Simulation summary

YScIrCu intermetallic [F-43m, #216] by DFT-r2SCAN → nearest neighbours (Sc–Ir) 2.89 Å, nearest neighbours (Y–Cu) 2.89 Å, nearest neighbours (Y–Ir) 2.89 Å
AgHg2TcF6 [P2/m] by DFT-r2SCAN → nearest neighbours (Tc–F) 1.92 Å, nearest neighbours (Ag–F) 2.34 Å, nearest neighbours (Hg–F) 2.69 Å
quadruple perovskite CeCu₃Mn₄O₁₂ by r2SCAN+U → nearest neighbours (Mn–O) 1.94 Å, nearest neighbours (Cu–O) 1.96 Å, nearest neighbours (Ce–O) 2.53 Å
C₃H₁₄N₂O₁₁S₂U [P2/c, #13] by r2SCAN+rVV10 → nearest neighbours (H–O) 0.99 Å, nearest neighbours (N–H) 1.02 Å, nearest neighbours (H–C) 1.09 Å, nearest neighbours (O–S) 1.46 Å, nearest neighbours (U–O) 1.77 Å
La₂AgZn intermetallic [Pmm2, #25] by DFT-r2SCAN → nearest neighbours (La–Ag) 3.17 Å, nearest neighbours (Ag–Zn) 3.22 Å, nearest neighbours (La–Zn) 3.22 Å
lanthanum copper indium germanide (La₂Cu₃InGe₄) [P-4m2, #115] by DFT-r2SCAN → nearest neighbours (Cu–Ge) 2.40 Å, nearest neighbours (In–Ge) 2.68 Å, nearest neighbours (La–Ge) 3.25 Å
TlScSeS [R3m, #160] by r2SCAN+rVV10 → nearest neighbours (Sc–S) 2.60 Å, nearest neighbours (Sc–Se) 2.72 Å, nearest neighbours (Tl–Se) 3.19 Å
NbV₈W₃ intermetallic [P3m1, #156] by DFT-r2SCAN → nearest neighbours (V–V) 2.44 Å, nearest neighbours (V–W) 2.85 Å, nearest neighbours (Nb–V) 2.90 Å
calcium lanthanum platinum germanide (CaLaPtGe₂) [C2/m, #12] by DFT-r2SCAN → nearest neighbours (Ge–Ge) 2.48 Å, nearest neighbours (Pt–Ge) 2.51 Å, nearest neighbours (Ca–Pt) 3.08 Å, nearest neighbours (La–Ge) 3.17 Å
Cs₆TeBr₄ [Cmcm, #63] by r2SCAN+rVV10 → nearest neighbours (Cs–Br) 3.49 Å, nearest neighbours (Cs–Te) 3.67 Å
yttrium tin arsenide (Y₂SnAs) [Cmcm, #63] by r2SCAN+rVV10 → nearest neighbours (Y–As) 2.79 Å, nearest neighbours (Sn–Sn) 3.01 Å
rubidium copper cobalt bromide (RbCuCo₂Br₈) [P-3, #147] by r2SCAN+U+rVV10 → nearest neighbours (Co–Br) 2.36 Å, nearest neighbours (Cu–Br) 2.52 Å, nearest neighbours (Rb–Br) 3.67 Å
CaYZn₄ intermetallic [Immm, #71] by DFT-r2SCAN → nearest neighbours (Zn–Zn) 2.56 Å, nearest neighbours (Ca–Zn) 3.08 Å, nearest neighbours (Y–Zn) 3.09 Å
L12 TiPd3 [Pm-3m] by DFT-r2SCAN → nearest neighbours (Ti–Pd) 2.75 Å
Ti₄Zn₃Al intermetallic [Pmmm, #47] by DFT-r2SCAN → nearest neighbours (Ti–Ti) 2.78 Å, nearest neighbours (Ti–Zn) 2.79 Å, nearest neighbours (Zn–Al) 2.80 Å
barium beryllium chloride (BaBe₂Cl₆) [C2/c, #15] by r2SCAN+rVV10 → nearest neighbours (Be–Cl) 1.97 Å, nearest neighbours (Ba–Cl) 3.00 Å
platinum tin silicide (Pt₅SnSi) [P4/mmm, #123] by DFT-r2SCAN → nearest neighbours (Pt–Si) 2.46 Å, nearest neighbours (Pt–Sn) 2.81 Å
molybdenum diarsenide [C2/m, #12] by DFT-r2SCAN → nearest neighbours (As–As) 2.44 Å, nearest neighbours (Mo–As) 2.58 Å
Y2Rh5InSi2 [P4/mbm] by DFT-r2SCAN → nearest neighbours (Rh–Si) 2.39 Å, nearest neighbours (Y–Si) 2.80 Å, nearest neighbours (Rh–In) 2.84 Å
LiTlPtF6 [P-31c] by DFT-r2SCAN → nearest neighbours (Pt–F) 1.95 Å, nearest neighbours (Li–F) 2.05 Å, nearest neighbours (Tl–F) 2.75 Å
actinium iron chloride (AcFe₂Cl₈) [P-1, #2] by r2SCAN+U+rVV10 → nearest neighbours (Fe–Cl) 2.20 Å, nearest neighbours (Ac–Cl) 2.83 Å
Na₂RaSn intermetallic [Pmmn, #59] by DFT-r2SCAN → nearest neighbours (Na–Na) 3.19 Å, nearest neighbours (Na–Sn) 3.27 Å, nearest neighbours (Ra–Sn) 3.74 Å
NpCm₂O₆ [P-3m1, #164] by DFT-r2SCAN → nearest neighbours (Np–O) 1.95 Å, nearest neighbours (Cm–O) 2.34 Å
CaCoSi₄O₁₀ [Ccce, #68] by r2SCAN+U → nearest neighbours (Si–O) 1.59 Å, nearest neighbours (Co–O) 1.98 Å, nearest neighbours (Ca–O) 2.35 Å